Simulation summary

At the DFT-r2SCAN level, Cu$_2$HfTeSe$_2$ (space group C2/m, no. 12) shows an electron effective mass of 0.71 m_e.
At the DFT-r2SCAN level, silver(I) oxide (space group Ibam, no. 72) shows a nearest neighbours (Ag–O) of 2.09 Å.